Simulation summary

Te2GeO6 in P21/c, F_O (site 1 of 3), 4.17% F doping; GGA-PBEsol; a-axis lattice constant: 5.246 Å; b-axis lattice constant: 7.114 Å; lattice parameter c: 8.855 Å; avg. dopant–NN distance (2 neighbors): 2.218 Å; atomic volume change ΔΩ/Ω0: 2.105 %
HfWCN in P3m1; r²SCAN; a-axis lattice constant: 2.988 Å; lattice parameter c: 5.782 Å